Computed values

[HISS] Ir2LaO14Y5 (C2/m): magnetic moment per atom = 0.18 μB/atom